r²SCAN predicts that Ru2ZnGa in I4/mmm (on the lattice of Fe2ZnGa) has a D(E) averaged from about 0.4 eV below to about 0.4 eV above E_F of 0.834 states/eV per atom. r2SCAN-L predicts that rhombohedral UCo3 in R-3m (+1.5% isotropic strain within the (0001) plane) has a calculated band gap of 0.00 eV. r²SCAN gives Mo3RuIrPt in Amm2 an average volume per atom of 14.9 Å^3/atom. LDA gives orthorhombic Ga5AlP4Sb2 in Pmm2 (remark: doubtful: it includes the strain energy of another functional's geometry) a ΔH_f of -0.29 eV per atom. SCAN+rVV10 predicts that tetragonal Y4AuHg in P4/mmm has an average volume per atom of 27.1 Å^3/atom. vdW-DF-C09 predicts that orthorhombic SrZnGa2 in Cmcm has a D(E) averaged from about 0.2 eV below to about 0.2 eV above E_F of 0.336 states/eV per atom. r²SCAN gives orthorhombic Co5CuTi6 in Cmmm (+1% isotropic strain within the (100) plane) a magnetic moment per atom of 0.30 μB per atom. PET-OMAD-S (machine-learned potential) gives Zn2Al3GaTe8 in C2 an average volume per atom of 29.8 Å^3/atom. HSE06 predicts that monoclinic Ag2CuAu9 in C2/m (ε_biax = +1.5% in the (100) plane, all other strains zero) has a D(E) averaged from about 0.4 eV below to about 0.4 eV above E_F of 0.226 states/eV per atom, an energy difference ΔE with respect to the unstrained lattice of 6.729 meV atom⁻¹ and a mean in-plane stress σ_∥ (positive = tensile) of 3.975 GPa. r²SCAN gives hexagonal SrAg2Sn3 in P6/mmm a D(E) averaged from about 0.2 eV below to about 0.2 eV above E_F of 0.326 states/eV per atom. GGA-PBEsol gives monoclinic NaHg2InS4 in Cm a directional harmonic mean hole mass ⟨1/m_h*⟩⁻¹ of 0.253 m0 and an optical transition energy (median) of 4.026 eV. GGA-PBEsol gives monoclinic In2AlSb3 in Cm a theoretical density of 5.259 g/cm³, a mean nearest-neighbour distance of 2.742 angstrom, a lattice constant a of 16.77 angstrom, a b lattice parameter of 4.518 angstrom, a cell length c of 10.78 angstrom and a lattice angle β of the conventional cell of 105.9 degrees.